Calculated properties

Compound & Case & Functional & Remark & Result \\
\hline
polar orthorhombic (Pca21) ZrO₂ with Gd on 12.5% of the cation sites and Nb on 12.5% of the cation sites & no applied stress, one quasirandom Zr₂₄Gd₄Nb₄O₆₄ supercell, single-domain homogeneous reversal, Pbcm-mediated, O crossing from one side of the cation planes to the other & r²SCAN & not checked against measurements & ΔE_sw (switching barrier) 120.8 meV per formula unit; energy of the switched state referenced to the as-built state, dopants staying on the same sites 1.1 meV per formula unit; spontaneous polarisation along c, taken as half the switched charge 69.6 μC cm⁻² \\
Sr-substituted polar orthorhombic HfO₂ with Sr on 3.12% of cation sites and 1.56% of the O sites vacant to compensate it & (111) layer, +3% biaxial strain, one quasi-random Hf₃₁SrO₆₃ structure, lowest polarization-inversion path found with no constraint on the path, 32 formula units & PBEsol & not checked against measurements; the path passes a structure below both polar states & ΔE_sw (switching barrier) 13.3 meV per formula unit \\